DFT results

Ge2Si2TaW (100) in C2/m, 4.1 Å slab by PBEsol → electronic density of states near the Fermi level (within about 0.2 eV) 0.880 states/eV per atom
cobalt aluminide (10-10) in R-3m, 6.3 Å slab by LDA → electronic density of states near the Fermi level (within about 0.2 eV) 1.097 states/eV per atom, spin polarisation of the electronic states near the Fermi level -30.75 %, highest spin magnetic moment among all atomic sites 0.759 μB
N3Sc2V in P-3m1 by PBEsol → electronic density of states near the Fermi level (within about 0.2 eV) 0.291 states/eV per atom
B33 ZrNi in Cmcm by PW91 → electronic density of states near the Fermi level (within about 0.2 eV) 0.695 states/eV per atom, average Fermi velocity 3.143 10⁵ m/s
V2ZnAl in P4/mmm, (110) surface, 3.7 Å film by PBEsol (remark: doubtful) → electronic density of states near the Fermi level (within about 0.2 eV) 0.633 states/eV per atom
PtAu in P-6m2 by r²SCAN+rVV10 (remark: doubtful) → electronic density of states near the Fermi level (within about 0.2 eV) 0.455 states/eV per atom
tantalum carbide, (110)-cut slab, thickness ≈ 10 Å by WC → electronic density of states near the Fermi level (within about 0.2 eV) 0.378 states/eV per atom
rocksalt yttrium monoxide by PBE → electronic density of states near the Fermi level (within about 0.2 eV) 0.407 states/eV per atom, average Fermi velocity 8.404 10⁵ m/s